NaV3Cl8 (R-3m) | r²SCAN+U+rVV10 | volume magnetization μ_0M: 0.35 T | spin polarisation P(E_F): 100 %
Sc8IrZn2 (C2/m) | DFT-r2SCAN | volume magnetization μ_0M: 0.076 T | spin polarisation P(E_F): 9 %
tetragonal Sc4La2Ge3O2 (I4/mmm) | DFT-r2SCAN | volume magnetization μ_0M: 0.083 T | spin polarisation P(E_F): 20 %
tetragonal NiFeNb4 (P4/mcc) | DFT-r2SCAN | volume magnetization μ_0M: 0.12 T | spin polarisation P(E_F): 8 %
tetragonal Rh2SbO6 (P42/mnm) | DFT-r2SCAN | volume magnetization μ_0M: 0.12 T | spin polarisation P(E_F): -70 %
Zn2Ni9O13 (C2/m) | r²SCAN+U | volume magnetization μ_0M: 0.031 T | spin polarisation P(E_F): 53 %
Rb3SrPu2O9 (Cm) | r²SCAN+U | volume magnetization μ_0M: 0.046 T
Ti5TaCo6 (Cmmm) | DFT-r2SCAN | volume magnetization μ_0M: 0.46 T | spin polarisation P(E_F): 72 %
Mg2FeRuO6 (R3) | r²SCAN+U | volume magnetization μ_0M: 0.23 T
cubic MnK3O4 (P213) | r²SCAN+U | volume magnetization μ_0M: 0.17 T
orthorhombic PtNi5 (Cmmm) | DFT-r2SCAN | volume magnetization μ_0M: 0.72 T | spin polarisation P(E_F): -75 %
rhombohedral EuBaAsI (R3m) | r²SCAN+rVV10 | volume magnetization μ_0M: 0.56 T | spin polarisation P(E_F): 93 %